Computed values

Crystal; System; Functional; Remark; Result
bare Mo(110); "C atom (in C4H11NSi; bonded to 2 H, N and C, and to Mo of the surface) of reacted SiH3(NEt2) (split into C4H11NSi (on Mo) and 2 × H (on Mo)), coverage 0.89 per nm²"; PBEsol ΔSCF on r²SCAN+rVV10 geometries; "its lab check passed, but had no case like this; other products may be lower"; core-level C 1s binding energy (from the Fermi level, calibrated to one measured line) 286.04 eV
amorphous In-Zn oxide (In:Zn = 1:2); "O atom (bonded to 1 In and 3 Zn; 3.01 Å from the defect) at interstitial H (charge -1; as a hydroxyl; nearest metals Zn at 2.5 Å, In at 2.8 Å, Zn at 2.9 Å, Zn at 3.1 Å and In at 3.1 Å)"; r2SCAN; "not checked against measurements; a learned potential made the glass; it may ionize in a larger cell; metals trap two of the electrons, and in HSE06 such forms are almost never as stable as charge +1; without the cell's charged background, about 0.2 eV higher per unit of positive charge; with the core hole its sign may differ"; "initial-state O 1s binding-energy shift (relative to its element's mean in the defect-free film) -0.09 eV; initial-state O 1s binding-energy shift (relative to the same atom without the defect) 0.04 eV"